According to DFT-PBEsol, InBAs2 in P-4m2 has a formation energy of 0.20 eV/atom.
According to SevenNet-0+D3(BJ) (machine-learned potential), KLiS2 in P3m1 has a formation energy of -0.97 eV/atom.